First-principles data

| Formula | Case | Theory | Remark | Result |
|---|---|---|---|---|
| amorphous indium zinc oxide (2:1 In:Zn) with one O replaced by N | n-type limit (E_F at the CBM), chemical potentials set by ½N2 and ½O2, original first shell of the O site: Zn at 1.98 Å, In at 2.12, 2.12 and 2.59 Å | HSE06 (relaxed in HSE06) | a learned potential made the glass; not checked against measurements, and a related check on crystals missed; one site in one model | formation energy (charge +1) 5.36 eV; formation energy (charge 0) 4.86 eV; formation energy (charge -1) 4.27 eV |
| non-crystalline In–Ga–Zn oxide with [In]:[Ga]:[Zn] = 2:1:1 | O atom (bonded to 1 In and 2 Ga; to 1 In, 2 Ga and 1 Zn without the defect; 2.15 Å from the defect) at an O vacancy (charge 0; the missing O was bonded to 2 In, 1 Ga and 1 Zn; nearest metals Zn at 1.4 Å, In at 2.3 Å, In at 2.4 Å, Ga at 2.4 Å and Zn at 3.5 Å) | DFT (r2SCAN) | such values missed their lab check; a learned potential made the glass; it may ionize in a larger cell | quadrupole coupling C_Q of ¹⁷O -3.78 MHz; field-gradient asymmetry η 0.75 |
| 180° domain wall on (010) in polar orthorhombic (Pca21) Zr0.750Ce0.250O2 | tetragonal pattern in antiphase across the wall, in-register polar layers, local Pbca (space group 61) arrangement, 168-site random-alloy model, one configuration only | r2SCAN+rVV10 | not checked against measurements | wall energy 3 mJ/m²; mean barrier for the wall to move one step, held flat (with oxygen crossing the cation plane) 312 mJ/m² |
| bare RuAl(110) | Co atom (in C10H9Co2O4; bonded to 4 C and Co, and to 2 Al and Ru of the surface) of reacted dicobalt hexacarbonyl tert-butylacetylene (split into C10H9Co2O4 (on Al and Ru), 2 × CO (on Ru) and H (on Ru)), coverage 1.00 per nm² | RPBE ΔSCF on r2SCAN+rVV10 geometries | not checked against measurements; other products may be lower; less sure for a transition metal in a compound | core-level Co 2p3/2 binding-energy shift (relative to Co bonded to 5 C and Co in gaseous CCTBA, after adding the adsorbate-free surface's work function) -2.71 eV |
| amorphous InGaZnO4 | O atom (bonded to 1 In, 1 Ga and 2 Zn; 3.04 Å from the defect) at an O vacancy holding one H (charge +1; as H on metal; the missing O was bonded to 2 Ga and 1 Zn; nearest metals Ga at 1.9 Å, Zn at 2.4 Å, Ga at 2.9 Å, Ga at 3.0 Å and In at 3.5 Å) | DFT (r2SCAN) | not checked against measurements; a learned potential made the glass; without the cell's charged background, about 0.2 eV higher per unit of positive charge; with the core hole its sign may differ | initial-state O 1s binding-energy shift (relative to its element's mean in the defect-free film) -0.26 eV; initial-state O 1s binding-energy shift (relative to the same atom without the defect) -0.07 eV |
| HCl adsorbed on amorphous SiO2 with 4.1 F per nm² | coverage 0.69 per nm², intact | RPBE-D3//r2SCAN+rVV10 | not checked against measurements; one small patch, and a learned potential made the glass; the surface is metastable, as it has a lower form | adsorption energy (negative if bound) -0.26 eV |
| charge-compensated Gd-doped tetragonal Hf0.5Zr0.5O2 (P42/nmc) with Gd on 6.25% of cation sites and vacancies on 1.56% of O sites | epitaxial constraint: polar phase (111), biaxial strain -2%, orientation of lowest energy for this phase, 1 SQS, Hf15Zr15Gd2O63 | DFT-PBEsol | not checked against measurements; the tetragonal cell is distorted, and is tetragonal only on average | mean optical permittivity 5.23 |
| Fe_Mo–V_S complex in free-standing monolayer 2H-MoS2 | - | rev-vdW-DF2 | not checked against measurements | formation energy when neutral (from bcc Fe, bcc Mo and α-S) 4.41 eV |